First-principles data

According to r²SCAN, monoclinic Ir3Rh3Ca2B4 [P2/m, No. 10] has a maximum ρλ over the transport axes of 24.9 ×10⁻¹⁶ Ω m².